r²SCAN run on In3GaS3Se3 (R3), neutral S vacancy, 40-atom cell finished: average nearest-neighbor outward relaxation at the defect site = 0.019 angstrom, max. displacement of host atoms = 0.890 angstrom